First-principles data

When the (110) surface plane of Ca2Sr5 (space group No. 12) (10.6 Å thick film) is calculated with rev-vdW-DF2 (remark: doubtful: it includes the strain energy of another functional's geometry), the specific surface energy is 0.5 J m-2.

When the (110) surface plane of PtCoIr2 (space group No. 99) (3.8 Å thick film) is calculated with GGA-PBEsol, the calculated energy gap is 0.0 eV.